| compound | theory | remark | reaction energy (each species adsorbed separately) [eV] |
|---|---|---|---|
| the reaction Al(CH2CHCH2)(N(CH3)2)* → Al(N(CH3)2)* + CH2CHCH2* on Al-terminated Ni2Al3(10-11) | r2SCAN+rVV10//rev-vdW-DF2 | this method puts whole depositions too far uphill | 0.15 |